Task: estimate the r²SCAN result for the (010) face of MoZn5 intermetallic (Cmmm, no. 65).
Answer: vacuum work function 4.03 eV

Task: estimate the r²SCAN result for the (201) face of Mg2Pt5Ge (magnesium platinum germanide) (Pbam, no. 55).
Answer: vacuum work function 4.79 eV

Task: estimate the r²SCAN result for the (011) face of Y2NbCo2 intermetallic (Immm, no. 71).
Answer: vacuum work function 3.18 eV

Q: What does r²SCAN give for the (11-20) face of Fe3Al2Ge (iron aluminum germanide) (P6_3/mmc, no. 194)?
A: The vacuum work function is 3.88 eV.

Q: What does r2SCAN+rVV10 give for the (103) face of Sc3Ni2Ir intermetallic (P4/mmm, no. 123) (spin polarization neglected)?
A: The vacuum work function is 3.85 eV.

Q: What does r²SCAN give for the (10-10) surface of KPt5 (P6/mmm)?
A: The vacuum work function is 3.23 eV.

Task: estimate the r²SCAN result for Th2CN (10-14) (R-3m, no. 166).
Answer: vacuum work function 1.69 eV

Q: What does r2SCAN+rVV10 give for the (21-30) face of Ba3N (barium nitride) (P6_3/mcm, no. 193)?
A: The vacuum work function is 2.56 eV.

Task: estimate the r²SCAN result for the (110) surface of cubic perovskite SrCoO3 (Pm-3m).
Answer: vacuum work function 5.75 eV

Q: What does r²SCAN give for the (001) surface of NaTi2O4 (Pnma)?
A: The vacuum work function is 2.97 eV.

Task: estimate the r²SCAN result for the (100) face of ThPt2Zn4 intermetallic (P4_2/mnm, no. 136).
Answer: vacuum work function 3.25 eV

Task: estimate the r²SCAN result for the (001) surface of K4Ta3O10 (I4/mmm).
Answer: vacuum work function 4.47 eV